DFT results

barium titanate in P4mm (tetragonal perovskite structure, tensile loading in the [101] direction, all other stress components relaxed) was studied in DFT-r2SCAN (remark: in r2SCAN the structure is unstable, or nearly so, even before it's strained), where its length of the most stretched Ti–O bond at 7.5% tensile strain equals 2.441 Å, its length of the most stretched Ti–O bond at 10% tensile strain equals 2.523 Å and its length of the most stretched Ti–O bond at 12.5% tensile strain equals 2.641 Å.